* Cu4Si (P2_13, cubic): r2SCAN width of the hyperbolic range of photon energy 0.00 eV, chroma C* 5, lightness L* 84, redness a* -4, yellowness b* 3, least plasma energy over polarisations 3.54 eV